Computed values

| Formula | Symmetry | System | Method | Remark | Result |
|---|---|---|---|---|---|
| HfZrO4 | Pc | Pt on Hf's site, an ordered alloy, in its lowest form at each charge | HSE06 | the supercell may bias an open shell's anisotropy; not checked against measurements | transition level above the valence band top at a hydrostatic volume change of -1.5% (+1/0) 1.017 eV; transition level above the valence band top at a hydrostatic volume change of +1.5% (+1/0) 1.059 eV; transition level above the valence band top at -2% biaxial strain in the (001) plane (+1/0) 0.987 eV; transition level above the valence band top at +2% biaxial strain in the (001) plane (+1/0) 1.093 eV; transition level above the valence band top at -1% strain under uniaxial stress along [100] (+1/0) 0.989 eV; transition level above the valence band top at +1% strain under uniaxial stress along [100] (+1/0) 1.082 eV |
| GaN (gallium nitride) | - | Sb_N center, charge-state-specific ground-state geometry | HSE06 | the spin is unsure; not checked against measurements | transition level above the valence band top at a hydrostatic volume change of -1.5% (+2/+1) 0.574 eV; transition level above the valence band top at a hydrostatic volume change of +1.5% (+2/+1) 0.568 eV; transition level above the valence band top at -2% biaxial strain in the (001) plane (+2/+1) 0.610 eV; transition level above the valence band top at -1% strain under uniaxial stress along [100] in the most favourable orientation (+2/+1) 0.489 eV; transition level above the valence band top at +1% strain under uniaxial stress along [100] in the most favourable orientation (+2/+1) 0.493 eV |
| MgO | Fm-3m | Li on Mg's site next to a vacancy of O, in its lowest form at each charge | HSE06 | the supercell may bias an open shell's anisotropy; not checked against measurements | transition level above the valence band top at a hydrostatic volume change of -1.5% (+1/0) 3.215 eV; transition level above the valence band top at a hydrostatic volume change of +1.5% (+1/0) 3.270 eV; transition level above the valence band top at -2% biaxial strain in the (001) plane in the most favourable orientation (+1/0) 3.151 eV; transition level above the valence band top at +2% biaxial strain in the (001) plane in the most favourable orientation (+1/0) 3.284 eV; transition level above the valence band top at -1% strain under uniaxial stress along [110] in the most favourable orientation (+1/0) 3.202 eV; transition level above the valence band top at +1% strain under uniaxial stress along [110] in the most favourable orientation (+1/0) 3.216 eV |
| AlN (aluminum nitride) | - | Ag_Al center, charge-state-specific ground-state geometry | HSE06 | not checked against measurements | transition level above the valence band top at a hydrostatic volume change of -1.5% (0/-1) 1.738 eV; transition level above the valence band top at a hydrostatic volume change of +1.5% (0/-1) 1.703 eV; transition level above the valence band top at +2% biaxial strain in the (001) plane (0/-1) 1.445 eV; transition level above the valence band top at -1% strain under uniaxial stress along [100] in the most favourable orientation (0/-1) 1.809 eV; transition level above the valence band top at +1% strain under uniaxial stress along [100] in the most favourable orientation (0/-1) 1.711 eV |
| α-quartz SiO2 | P3221 | Cu on Si's site, in its lowest form at each charge | HSE06 | the supercell may bias an open shell's anisotropy; not checked against measurements | transition level above the valence band top at a hydrostatic volume change of -1.5% (0/-1) 1.927 eV; transition level above the valence band top at a hydrostatic volume change of +1.5% (0/-1) 1.880 eV; transition level above the valence band top at -2% biaxial strain in the (001) plane (0/-1) 1.995 eV; transition level above the valence band top at +2% biaxial strain in the (001) plane (0/-1) 1.800 eV; transition level above the valence band top at -1% strain under uniaxial stress along [100] in the most favourable orientation (0/-1) 1.914 eV; transition level above the valence band top at +1% strain under uniaxial stress along [100] in the most favourable orientation (0/-1) 1.860 eV |
| 4H-SiC | P63mc | C on Si's site next to O on C's site, in its lowest form at each charge | HSE06 | not checked against measurements | transition level above the valence band top at a hydrostatic volume change of -1.5% (+2/+1) 1.329 eV; transition level above the valence band top at a hydrostatic volume change of +1.5% (+2/+1) 1.302 eV; transition level above the valence band top at -2% biaxial strain in the (001) plane (+2/+1) 1.273 eV; transition level above the valence band top at +2% biaxial strain in the (001) plane (+2/+1) 1.196 eV; transition level above the valence band top at -1% strain under uniaxial stress along [100] in the most favourable orientation (+2/+1) 1.243 eV; transition level above the valence band top at +1% strain under uniaxial stress along [100] in the most favourable orientation (+2/+1) 1.268 eV |
| Si (silicon) | - | Al_Si-Ga_Si complex, charge-state-specific ground-state geometry | HSE06 | - | transition level above the valence band top at a hydrostatic volume change of -1.5% (0/-1) 0.480 eV; transition level above the valence band top at a hydrostatic volume change of +1.5% (0/-1) 0.513 eV; transition level above the valence band top at -2% biaxial strain in the (001) plane in the most favourable orientation (0/-1) 0.415 eV; transition level above the valence band top at +2% biaxial strain in the (001) plane in the most favourable orientation (0/-1) 0.377 eV; transition level above the valence band top at -1% strain under uniaxial stress along [110] in the most favourable orientation (0/-1) 0.441 eV; transition level above the valence band top at +1% strain under uniaxial stress along [110] in the most favourable orientation (0/-1) 0.478 eV |
| c-indium oxide | - | Cr_In center, charge-state-specific ground-state geometry | HSE06 | the supercell may bias an open shell's anisotropy; its two charges lie on unlike sites or axes; not checked against measurements | transition level above the valence band top at a hydrostatic volume change of -1.5% (+1/0) 1.240 eV; transition level above the valence band top at a hydrostatic volume change of +1.5% (+1/0) 1.183 eV; transition level above the valence band top at -2% biaxial strain in the (001) plane in the most favourable orientation (+1/0) 1.232 eV; transition level above the valence band top at +2% biaxial strain in the (001) plane in the most favourable orientation (+1/0) 1.161 eV; transition level above the valence band top at -1% strain under uniaxial stress along [110] in the most favourable orientation (+1/0) 1.210 eV; transition level above the valence band top at +1% strain under uniaxial stress along [110] in the most favourable orientation (+1/0) 1.203 eV |
| cubic yttrium oxide | Ia-3, cubic | Ni_Y center, charge-state-specific ground-state geometry | HSE06 | the supercell may bias an open shell's anisotropy; not checked against measurements | transition level above the valence band top at a hydrostatic volume change of -1.5% (+1/0) 1.164 eV; transition level above the valence band top at a hydrostatic volume change of +1.5% (+1/0) 0.999 eV; transition level above the valence band top at -2% biaxial strain in the (001) plane in the most favourable orientation (+1/0) 1.103 eV; transition level above the valence band top at +2% biaxial strain in the (001) plane in the most favourable orientation (+1/0) 0.800 eV; transition level above the valence band top at -1% strain under uniaxial stress along [110] in the most favourable orientation (+1/0) 1.049 eV; transition level above the valence band top at +1% strain under uniaxial stress along [110] in the most favourable orientation (+1/0) 1.025 eV |
| diamond (carbon) | - | Ge_C-V_C complex, charge-state-specific ground-state geometry | HSE06 | - | transition level above the valence band top at a hydrostatic volume change of -1.5% (-1/-2) 2.811 eV; transition level above the valence band top at a hydrostatic volume change of +1.5% (-1/-2) 2.779 eV; transition level above the valence band top at -2% biaxial strain in the (001) plane in the most favourable orientation (-1/-2) 2.780 eV; transition level above the valence band top at +2% biaxial strain in the (001) plane in the most favourable orientation (-1/-2) 2.572 eV; transition level above the valence band top at -1% strain under uniaxial stress along [110] in the most favourable orientation (-1/-2) 2.739 eV; transition level above the valence band top at +1% strain under uniaxial stress along [110] in the most favourable orientation (-1/-2) 2.744 eV |
| BN | F-43m | Cr on B's site, in its lowest form at each charge | HSE06 | not checked against measurements | transition level above the valence band top at a hydrostatic volume change of -1.5% (+1/0) 2.844 eV; transition level above the valence band top at a hydrostatic volume change of +1.5% (+1/0) 2.762 eV; transition level above the valence band top at -2% biaxial strain in the (001) plane in the most favourable orientation (+1/0) 2.691 eV; transition level above the valence band top at +2% biaxial strain in the (001) plane in the most favourable orientation (+1/0) 2.433 eV; transition level above the valence band top at -1% strain under uniaxial stress along [110] in the most favourable orientation (+1/0) 2.732 eV; transition level above the valence band top at +1% strain under uniaxial stress along [110] in the most favourable orientation (+1/0) 2.646 eV |
| hexagonal lanthanum oxide | P-3m1, trigonal | F_O-V_La complex, charge-state-specific ground-state geometry | HSE06 | the supercell may bias an open shell's anisotropy; not checked against measurements | transition level above the valence band top at a hydrostatic volume change of -1.5% (-2/-3) 5.257 eV; transition level above the valence band top at a hydrostatic volume change of +1.5% (-2/-3) 5.222 eV; transition level above the valence band top at -2% biaxial strain in the (001) plane (-2/-3) 5.277 eV; transition level above the valence band top at -1% strain under uniaxial stress along [100] in the most favourable orientation (-2/-3) 5.225 eV; transition level above the valence band top at +1% strain under uniaxial stress along [100] in the most favourable orientation (-2/-3) 5.221 eV |
| beta-silicon nitride | - | Cd_Si center, charge-state-specific ground-state geometry | HSE06 | the spin is unsure; the supercell may bias an open shell's anisotropy; not checked against measurements | transition level above the valence band top at a hydrostatic volume change of -1.5% (0/-1) 0.709 eV; transition level above the valence band top at a hydrostatic volume change of +1.5% (0/-1) 0.710 eV; transition level above the valence band top at -2% biaxial strain in the (001) plane (0/-1) 0.727 eV; transition level above the valence band top at +2% biaxial strain in the (001) plane (0/-1) 0.701 eV; transition level above the valence band top at -1% strain under uniaxial stress along [100] in the most favourable orientation (0/-1) 0.710 eV; transition level above the valence band top at +1% strain under uniaxial stress along [100] in the most favourable orientation (0/-1) 0.746 eV |
| alpha-Al2O3 | R-3c | interstitial H next to interstitial O, in its lowest form at each charge | HSE06 | not checked against measurements | transition level above the valence band top at a hydrostatic volume change of -1.5% (+1/-1) 3.559 eV; transition level above the valence band top at a hydrostatic volume change of +1.5% (+1/-1) 3.521 eV; transition level above the valence band top at -2% biaxial strain in the (001) plane (+1/-1) 3.435 eV; transition level above the valence band top at +2% biaxial strain in the (001) plane (+1/-1) 3.422 eV; transition level above the valence band top at -1% strain under uniaxial stress along [100] in the most favourable orientation (+1/-1) 3.532 eV; transition level above the valence band top at +1% strain under uniaxial stress along [100] in the most favourable orientation (+1/-1) 3.504 eV |
| InP (indium phosphide) | - | Ti_In center, charge-state-specific ground-state geometry | HSE06 | - | transition level above the valence band top at a hydrostatic volume change of -1.5% (+1/0) 0.600 eV; transition level above the valence band top at a hydrostatic volume change of +1.5% (+1/0) 0.586 eV; transition level above the valence band top at -2% biaxial strain in the (001) plane in the most favourable orientation (+1/0) 0.498 eV; transition level above the valence band top at +2% biaxial strain in the (001) plane in the most favourable orientation (+1/0) 0.439 eV; transition level above the valence band top at -1% strain under uniaxial stress along [110] in the most favourable orientation (+1/0) 0.536 eV; transition level above the valence band top at +1% strain under uniaxial stress along [110] in the most favourable orientation (+1/0) 0.555 eV |
| monoclinic HfO2 | P21/c | interstitial N next to interstitial N, in its lowest form at each charge | HSE06 | not checked against measurements | transition level above the valence band top at a hydrostatic volume change of -1.5% (+2/0) 1.899 eV; transition level above the valence band top at a hydrostatic volume change of +1.5% (+2/0) 1.978 eV; transition level above the valence band top at -2% biaxial strain in the (001) plane (+2/0) 1.902 eV; transition level above the valence band top at +2% biaxial strain in the (001) plane (+2/0) 1.973 eV; transition level above the valence band top at -1% strain under uniaxial stress along [100] (+2/0) 1.928 eV; transition level above the valence band top at +1% strain under uniaxial stress along [100] (+2/0) 1.932 eV |
| rhombohedral perovskite lanthanum aluminate | - | N_O center, charge-state-specific ground-state geometry | HSE06 | rough, as the host's stress is far from linear; the supercell may bias an open shell's anisotropy; not checked against measurements | transition level above the valence band top at a hydrostatic volume change of -1.5% (0/-1) 1.959 eV; transition level above the valence band top at a hydrostatic volume change of +1.5% (0/-1) 1.943 eV; transition level above the valence band top at +2% biaxial strain in the (001) plane (0/-1) 1.891 eV; transition level above the valence band top at -1% strain under uniaxial stress along [100] in the most favourable orientation (0/-1) 1.865 eV; transition level above the valence band top at +1% strain under uniaxial stress along [100] in the most favourable orientation (0/-1) 1.935 eV |
| ZnO (zinc oxide) | - | N_O-V_Zn complex, charge-state-specific ground-state geometry | HSE06 | not checked against measurements | transition level above the valence band top at a hydrostatic volume change of -1.5% (+1/-2) 1.830 eV; transition level above the valence band top at a hydrostatic volume change of +1.5% (+1/-2) 1.928 eV; transition level above the valence band top at -2% biaxial strain in the (001) plane (+1/-2) 1.798 eV; transition level above the valence band top at +2% biaxial strain in the (001) plane (+1/-2) 1.970 eV; transition level above the valence band top at -1% strain under uniaxial stress along [100] in the most favourable orientation (+1/-2) 1.852 eV; transition level above the valence band top at +1% strain under uniaxial stress along [100] in the most favourable orientation (+1/-2) 1.877 eV |
| InGaZnO4 (IGZO) | P2/m, monoclinic | Ir_Ga center, ordered cation distribution, stable (not metastable) configuration for each charge state | HSE06 | the supercell may bias an open shell's anisotropy; not checked against measurements | transition level above the valence band top at a hydrostatic volume change of -1.5% (+1/0) 2.199 eV; transition level above the valence band top at a hydrostatic volume change of +1.5% (+1/0) 2.230 eV; transition level above the valence band top at -2% biaxial strain in the (001) plane (+1/0) 2.392 eV; transition level above the valence band top at +2% biaxial strain in the (001) plane (+1/0) 2.088 eV; transition level above the valence band top at -1% strain under uniaxial stress along [100] (+1/0) 2.240 eV; transition level above the valence band top at +1% strain under uniaxial stress along [100] (+1/0) 2.182 eV |
| Si2N2O | Cmc21 | F on O's site next to a vacancy of N, in its lowest form at each charge | HSE06 | the supercell may bias an open shell's anisotropy; not checked against measurements | transition level above the valence band top at a hydrostatic volume change of -1.5% (-1/-2) 4.941 eV; transition level above the valence band top at a hydrostatic volume change of +1.5% (-1/-2) 4.822 eV; transition level above the valence band top at -2% biaxial strain in the (001) plane (-1/-2) 5.141 eV; transition level above the valence band top at +2% biaxial strain in the (001) plane (-1/-2) 4.658 eV; transition level above the valence band top at -1% strain under uniaxial stress along [100] (-1/-2) 4.951 eV; transition level above the valence band top at +1% strain under uniaxial stress along [100] (-1/-2) 4.801 eV |
| m-zirconia | - | Li_Zr center, charge-state-specific ground-state geometry | HSE06 | not checked against measurements | transition level above the valence band top at a hydrostatic volume change of -1.5% (-1/-3) 1.767 eV; transition level above the valence band top at a hydrostatic volume change of +1.5% (-1/-3) 1.691 eV; transition level above the valence band top at -2% biaxial strain in the (001) plane (-1/-3) 1.932 eV; transition level above the valence band top at -1% strain under uniaxial stress along [100] (-1/-3) 1.756 eV; transition level above the valence band top at +1% strain under uniaxial stress along [100] (-1/-3) 1.701 eV |
| cubic scandium oxide | Ia-3, cubic | V_Sc-H_i complex, charge-state-specific ground-state geometry | HSE06 | not checked against measurements | transition level above the valence band top at a hydrostatic volume change of -1.5% (0/-2) 1.506 eV; transition level above the valence band top at a hydrostatic volume change of +1.5% (0/-2) 1.497 eV; transition level above the valence band top at -2% biaxial strain in the (001) plane in the most favourable orientation (0/-2) 1.486 eV; transition level above the valence band top at +2% biaxial strain in the (001) plane in the most favourable orientation (0/-2) 1.418 eV; transition level above the valence band top at -1% strain under uniaxial stress along [110] in the most favourable orientation (0/-2) 1.510 eV; transition level above the valence band top at +1% strain under uniaxial stress along [110] in the most favourable orientation (0/-2) 1.498 eV |
| monoclinic gallium oxide | - | Cl_O-N_O complex, charge-state-specific ground-state geometry | HSE06 | the supercell may bias an open shell's anisotropy; its two charges lie on unlike sites or axes; not checked against measurements | transition level above the valence band top at a hydrostatic volume change of -1.5% (+1/0) 1.856 eV; transition level above the valence band top at a hydrostatic volume change of +1.5% (+1/0) 1.841 eV; transition level above the valence band top at -2% biaxial strain in the (001) plane (+1/0) 1.832 eV; transition level above the valence band top at +2% biaxial strain in the (001) plane (+1/0) 1.795 eV; transition level above the valence band top at -1% strain under uniaxial stress along [100] (+1/0) 1.862 eV; transition level above the valence band top at +1% strain under uniaxial stress along [100] (+1/0) 1.830 eV |
| GaAs (gallium arsenide) | - | V_Ga center, charge-state-specific ground-state geometry | HSE06 | - | transition level above the valence band top at a hydrostatic volume change of -1.5% (-2/-3) 0.711 eV; transition level above the valence band top at a hydrostatic volume change of +1.5% (-2/-3) 0.720 eV; transition level above the valence band top at +2% biaxial strain in the (001) plane in the most favourable orientation (-2/-3) 0.596 eV; transition level above the valence band top at -1% strain under uniaxial stress along [110] in the most favourable orientation (-2/-3) 0.680 eV; transition level above the valence band top at +1% strain under uniaxial stress along [110] in the most favourable orientation (-2/-3) 0.699 eV |
| zinc-blende SiGe | F-43m | interstitial C, an ordered alloy, in its lowest form at each charge | HSE06 | not checked against measurements | transition level above the valence band top at a hydrostatic volume change of -1.5% (0/-1) 0.835 eV; transition level above the valence band top at a hydrostatic volume change of +1.5% (0/-1) 0.849 eV; transition level above the valence band top at -2% biaxial strain in the (001) plane in the most favourable orientation (0/-1) 0.694 eV; transition level above the valence band top at +2% biaxial strain in the (001) plane in the most favourable orientation (0/-1) 0.709 eV; transition level above the valence band top at -1% strain under uniaxial stress along [110] in the most favourable orientation (0/-1) 0.762 eV; transition level above the valence band top at +1% strain under uniaxial stress along [110] in the most favourable orientation (0/-1) 0.802 eV |